Within SCAN, ordered Al<sub>0.625</sub>In<sub>0.125</sub>Ga<sub>0.25</sub>Sb<sub>0.5</sub>As<sub>0.5</sub> (P1, No. 1) (remark: doubtful: it includes the strain energy of another functional's geometry) is found to have an Al<sub>5</sub>Ga<sub>3</sub>Sb<sub>4</sub>As<sub>4</sub>–Al<sub>5</sub>In<sub>3</sub>Sb<sub>4</sub>As<sub>4</sub> mixing energy (Cm endmembers as reference) of 5.379 meV/atom.